Calculated properties

Formula	System	Theory	Remark	Reactant complex energy with respect to the isolated molecule and the empty glass [eV]
organosilicate glass (SiCOH) with two methyl groups to three Si (modelled as Si27C18O45H54)	reaction Si-CH3 + H2S → Si-SH + CH4 of one molecule with one Si-CH3 bond, at one 1.83 Å bond picked as typical, with the attacked Si bonded to 3 O and 1 C, and the leaving C to 3 H and 1 Si at angles of 109°, 110° and 113° to the bond	r²SCAN on r²SCAN+rVV10 geometries	not checked against measurements; the glass is a bond-switching model	-0.14
organosilicate glass (SiCOH) with 25% of its bridges as Si-CH$_{2}$-Si (Si$_{32}$C$_{16}$O$_{48}$H$_{32}$ model)	reaction Si-C + HF → Si-F + H-C of one molecule with one Si-C bond, one bond chosen as representative, 1.86 Å long, coordination 2 O + 2 C at the attacked Si and 2 H + 2 Si at the leaving C, angles to the bond at that C 108°, 110°, 118°	rev-vdW-DF2 on r²SCAN+rVV10 geometries	not checked against measurements; the glass is a bond-switching model	-0.48
amorphous SiBCN (hydrogen content 8 at.%, cell composition Si$_{28}$B$_{24}$N$_{54}$C$_{8}$H$_{10}$)	reaction B-N + H2 → B-H + H-N of one molecule with one B-N bond, single site chosen for low TS energy: bond length 1.46 Å, attacked B bound to 1 N and 2 C, leaving N bound to 1 B and 2 Si at 98° and 130° to the reacting bond	PBE0-D3(BJ) on r²SCAN+rVV10 geometries	not checked against measurements; the glass is a bond-switching model; this glass's gap and easiest reactions may be those of defects	-0.18
phosphosilicate glass with one P to eight Si (modelled as Si32P4O74)	reaction Si-O + H2 → Si-H + H-O of one molecule with one Si-O bond, at one 1.63 Å bond picked for a low transition state, with the attacked Si bonded to 4 O, and the leaving O to 2 Si at an angle of 127° to the bond	r²SCAN+rVV10	not checked against measurements; the glass is a bond-switching model	-0.11
hydrogenated a-SiCN containing 39 atom % H (Si$_{36}$N$_{22}$C$_{28}$H$_{54}$ supercell)	reaction Si-CH3 + HF → Si-F + CH4 of one molecule with one Si-CH3 bond, one bond chosen as representative, 1.86 Å long, coordination 3 N + 1 C at the attacked Si and 3 H + 1 Si at the leaving C, angles to the bond at that C 109°, 112°, 113°	rev-vdW-DF2 on r²SCAN+rVV10 geometries	not checked against measurements; the glass is a bond-switching model	-0.42
hydrogenated amorphous silicon-carbon alloy (a-SiC:H) with 42 at.% H (model composition Si$_{40}$C$_{44}$H$_{60}$)	reaction Si-CH3 + HCl → Si-Cl + CH4 of one molecule with one Si-CH3 bond, at one 1.88 Å bond picked for a low transition state and as typical, with the attacked Si bonded to 4 C, and the leaving C to 3 H and 1 Si at angles of 106°, 108° and 120° to the bond	r²SCAN+rVV10	not checked against measurements; the glass is a bond-switching model	0.26
methylated silica glass (SiCOH) with three Si atoms per methyl group (simulation cell Si$_{30}$C$_{10}$O$_{55}$H$_{30}$)	reaction Si-CH3 + HCl → Si-Cl + CH4 of one molecule with one Si-CH3 bond, one bond chosen as representative, 1.83 Å long, coordination 3 O + 1 C at the attacked Si and 3 H + 1 Si at the leaving C, angles to the bond at that C 109°, 111°, 112°	PBE0-D3(BJ) on r²SCAN+rVV10 geometries	not checked against measurements; the glass is a bond-switching model	-0.23
borophosphosilicate glass with three B and two P to 14 Si (modelled as Si28B6P4O75)	reaction P-O + H2O → P-OH + H-O of one molecule with one P-O bond, at one 1.58 Å bond picked for a low product, with the attacked P bonded to 4 O, and the leaving O to 1 P and 1 Si at an angle of 122° to the bond	rev-vdW-DF2 on r²SCAN+rVV10 geometries	not checked against measurements; the glass is a bond-switching model	-0.52